First-principles data

compound; space group; theory; remark; ΔE_f [eV/atom]
Sc3Ru2PdIn3; #189; optB88-vdW; doubtful: it includes the strain energy of another functional's geometry; -0.48